Q: What does DFT-r2SCAN give for Y3Ni6N (Pm)?
A: The energy of formation is -0.6 eV/atom.